Simulation summary

Crystal, System, Method, Remark, Result
bare Ru(0001), "reaction HfCpCl3 → C5H4Cl3Hf* + H* (by C-H scission; HfCpCl3 = trichloro(cyclopentadienyl)hafnium) at a full inhibitor layer of butanethiol (bound by BuSH → C4H9S* + ½ H2; 5.7 per nm²), 1.57 nm² cell, gas at 10 Pa", transition-state theory on rev-vdW-DF2//r2SCAN+rVV10, "not checked against measurements; from a constrained structure, not a true saddle; the final products' energy is unknown; the inhibitors move aside, over an unknown barrier; with estimated vibrations", "log10(net TOF / s⁻¹) at 150 °C, without competing reactions -64.1; log10(net TOF / s⁻¹) at 250 °C, without competing reactions -52.2; log10(net TOF / s⁻¹) at 350 °C, without competing reactions -44.1"
amorphous SiO2 with 4.1 OH per nm², "reaction MoF6 → MoF5* + F* at a full inhibitor layer of bis(dimethylamino)dimethylsilane (bound by SiMe2(NMe2)2 + H* → SiC4H12N* + C2H7N; 2.1 per nm²), less one molecule per cell,, 1.45 nm² cell, gas at 10 Pa", transition-state theory on r2SCAN+rVV10, "not checked against measurements; a product has no bond to the surface, and might desorb; its electronic state is in doubt; one patch of a glass that a learned potential made; the product can fall back, so it assumes a further step that takes 1 s; the reference layer relaxed to a lower form; the slab has a lower form; with estimated vibrations", "log10(net TOF / s⁻¹) at 250 °C, without competing reactions -11.3; log10(net TOF / s⁻¹) at 400 °C, without competing reactions -8.7; log10(net TOF / s⁻¹) at 550 °C, without competing reactions -8.1"
amorphous Si3N4 with 4.3 NH2 and 4.3 NH per nm², "reaction [C2H3O2]* + Hf(OiPr)4 → OiPr* + [C2H3O2]Hf(OiPr)3 (Hf(OiPr)4 = tetraisopropoxohafnium) at a full inhibitor layer of acetic acid (bound by AcOH + NH2* → C2H3O2* + NH3; 4.3 per nm²), 1.16 nm² cell, gas at 10 Pa", transition-state theory on rev-vdW-DF2//r2SCAN+rVV10, not checked against measurements; crowded by its periodic images; its edge-sharing tetrahedra may be unusually reactive; one patch of a glass that a learned potential made; the slab has a lower form; with estimated vibrations, "log10(net TOF / s⁻¹) at 150 °C, without competing reactions -28.0; log10(net TOF / s⁻¹) at 250 °C, without competing reactions -24.0; log10(net TOF / s⁻¹) at 350 °C, without competing reactions -21.2"
amorphous Al2O3 surface with an OH density of 7.2 nm⁻², "reaction C3H7Cl2OSi* + H2 → C3H8Cl2OSi + H* at a full inhibitor layer of trichloro(propyl)silane (bound by Si(nPr)Cl3 + H* → SiC3H7Cl2* + HCl; 2.7 per nm²), 1.11 nm² periodic slab, gas held at 10 Pa", transition-state theory on rev-vdW-DF2//r2SCAN+rVV10, r2SCAN+rVV10 missed its lab check on layers' densities and losses; one patch of a glass that a learned potential made; the loss may only thin the layer; the slab has a lower form; with estimated vibrations, "log10(net TOF / s⁻¹) at 150 °C, without competing reactions -23.6; log10(net TOF / s⁻¹) at 250 °C, without competing reactions -18.8; log10(net TOF / s⁻¹) at 350 °C, without competing reactions -15.5; log10(net TOF / s⁻¹) at 450 °C, without competing reactions -13.1"
bare TiN(100) slab, "reaction [C5HF6O2]* + MoCl5 → Cl* + [C5HF6O2]MoCl4* at a full inhibitor layer of hexafluoroacetylacetone (enol) (bound by Hhfac → C5HO2F6* + ½ H2; 2.8 per nm²), 1.78 nm² periodic slab, gas held at 10 Pa", transition-state theory on rev-vdW-DF2//r2SCAN+rVV10, "not checked against measurements; from a constrained structure, not a true saddle; the adsorbed precursor is ionized, so this holds only at about one per cell; the final products' energy is unknown; with estimated vibrations", "log10(net TOF / s⁻¹) at 250 °C, without competing reactions -33.2; log10(net TOF / s⁻¹) at 400 °C, without competing reactions -26.3; log10(net TOF / s⁻¹) at 550 °C, without competing reactions -21.9"
bare W(110), "reaction Hf(MeCp)2Me(OMe) → C14H19HfO* + H* (by C-H scission; Hf(MeCp)2Me(OMe) = methoxo(methyl)bis(methylcyclopentadienyl)hafnium) at a full inhibitor layer of trimethoxy(propyl)silane (bound by Si(nPr)(OMe)3 → SiC5H13O2* + CH2O* + ½ H2; 2.0 per nm²), 1.48 nm² cell, gas at 10 Pa", transition-state theory on r2SCAN+rVV10, "not checked against measurements; a product has no bond to the surface, and might desorb; assumes that the H is carried off; the reference layer relaxed to a lower form; with estimated vibrations", "log10(net TOF / s⁻¹) at 150 °C, without competing reactions -12.4; log10(net TOF / s⁻¹) at 250 °C, without competing reactions -10.8; log10(net TOF / s⁻¹) at 350 °C, without competing reactions -9.8"
amorphous Ta2O5 surface with an OH density of 4.7 nm⁻², "reaction O-H* + Ru(EtCp)2 → O-Ru(EtCp)* + EtCpH (Ru(EtCp)2 = bis(ethylcyclopentadienyl)ruthenium) at a full inhibitor layer of bis(dimethylamino)dimethylsilane (bound by SiMe2(NMe2)2 + H* → SiC4H12N* + C2H7N; 3.1 per nm²), 1.27 nm² periodic slab, gas held at 10 Pa", transition-state theory on r2SCAN+rVV10, "not checked against measurements; from a constrained structure, not a true saddle; one patch of a glass that a learned potential made; the final products' energy is unknown; the slab has a lower form; with estimated vibrations", "log10(net TOF / s⁻¹) at 150 °C, without competing reactions -70.6; log10(net TOF / s⁻¹) at 250 °C, without competing reactions -57.5; log10(net TOF / s⁻¹) at 350 °C, without competing reactions -48.7"
amorphous HfO2 surface with an OH density of 6.7 nm⁻², "reaction O-[C3H9Si]* + HfCp2Cl2 → O-Hf(C5H5)2Cl* + [C3H9Si]Cl (HfCp2Cl2 = dichlorobis(cyclopentadienyl)hafnium) at a full inhibitor layer of (dimethylamino)trimethylsilane (bound by SiMe3(NMe2) + H* → SiC3H9* + C2H7N; 2.5 per nm²), less one molecule per cell,, 1.19 nm² periodic slab, gas held at 10 Pa", transition-state theory on ωB97M-V//r2SCAN+rVV10, not checked against measurements; one patch of a glass that a learned potential made; with estimated vibrations, "log10(net TOF / s⁻¹) at 150 °C, without competing reactions -20.2; log10(net TOF / s⁻¹) at 250 °C, without competing reactions -16.2; log10(net TOF / s⁻¹) at 350 °C, without competing reactions -13.6"